formula & system & functional & remark & Bader charge of the kicked Si (before the kick) [e] & mean Bader charge of the Si bonded to it (before the kick) [e] \\
\hline
surface formed when 10.2 Cl atoms per nm² are added to clean Si(100) with p(2×2) dimer buckling & recoil ejection of Si from the surface, kick along the outward normal to the Si atom and not to its ligands, which has 1 Si-Si and 3 Si-Cl bonds to the surface or its ligands and lies 1.03 Å below the highest atom, 1.18 nm² cell at 0 K & r2SCAN & Bader's method divides the host's own bonds unreliably & 2.09 & 0.17 \\